Formula  Symmetry  Theory  Energy of exfoliation [meV Å⁻²]  E<sub>exf</sub> per atom [meV per atom]  Monolayer density of states at the Fermi level [per eV per atom]  Vacuum level shift ΔE<sub>vac</sub> across the layer [eV]  Monolayer thickness excluding van der Waals radii [Å]
BaSrZn  P4/nmm  r²SCAN+rVV10  46.1  248  0.71  0.17  3.75